DFT results

At the r²SCAN+rVV10 level, zinc blende Al0.67Sc0.33N with Be on 4.17% of the cation sites and O on 4.17% of the anion sites (stress-free, one quasi-random Al30Sc16Be2N46O2 cell) shows a mean Bader charge of Al of 2.48 e, a mean Bader charge of Sc of 1.87 e, a mean Bader charge of Be of 1.73 e, a mean Bader charge of N of -2.28 e and a mean Bader charge of O of -1.60 e.
At the CCSD(T)//ωB97X-D3(BJ) level, the H⁻ + F channel in DEA to gaseous HF (remark: not checked against measurements) shows a thermochemical threshold energy at 0 K of 5.08 eV.
At the HSE06 on r²SCAN geometries level, a Zn atom (bonded to 3 O; 2.58 Å from the defect) at interstitial H (charge -1; as a hydroxyl; nearest metals Zn at 2.6 Å, Zn at 2.6 Å, Zn at 2.6 Å, Zn at 2.7 Å and Zn at 2.7 Å) in amorphous oxide of Ga and Zn in the atomic ratio 2:1 (remark: such values missed their lab check; a learned potential made the glass; metals trap two of the electrons, and in HSE06 such forms are almost never as stable as charge +1; includes a lasting rearrangement of the glass) shows a quadrupole coupling C_Q of ⁶⁷Zn of -22.9 MHz.
At the r2SCAN meta-GGA level, N at the O position in hafnium zirconate (Pc, No. 7) (polar orthorhombic phase, alternating Hf/Zr (001) layers, charge state +1, O site coordinated by 2 Hf (2.04–2.13 Å) and 1 Zr (2.17 Å)) (remark: such values missed their lab check) shows an initial-state O 1s binding-energy shift from the perfect crystal (one atom 4.8 Å from the defect's centre) of 0.24 eV.
According to RPBE on rescaled rev-vdW-DF2 geometries, In in place of one Si atom 0.6 Å below the Co/Si-terminated CoSi(100) surface (In relaxes off the site) (remark: the same calculation in rev-vdW-DF2 missed its lab check on pure metals) has a segregation energy (from the like site 4.4 Å deep, negative if this site is favored) of -1.52 eV.
At the optB86b-vdW level, a rhombohedral-stacked WS₂ bilayer in the AbA BcB configuration (anion sites in capitals, lowest plane first, at a biaxial strain of +2%) (remark: not checked against measurements) shows an electrostatic potential step (vacuum above minus below) of -64.2 mV, an interlayer shear mode of rigid layers of 17.6 cm-1, an interlayer breathing mode of rigid layers of 29.6 cm-1, a splitting of the top two valence bands at K of 72 meV and a mean electrostatic potential at the upper layer's atoms minus the lower's of -63.7 mV.
At the CCSD(T)//ωB97X-D3(BJ) level, the reaction SO(OH)₂(g) + e⁻ → SO₂(OH)⁺(g) + H⁻(g) + e⁻ (parent molecule: sulfurous acid) (remark: not checked against measurements) shows a thermochemical threshold energy at 0 K of 12.52 eV.
At the GGA-PBEsol level, Ca2Pd3Ge (R-3m) (remark: not checked against measurements) shows a squared Drude plasma energy (along a) of 11.9 eV² and a squared Drude plasma energy (along c) of 30.1 eV².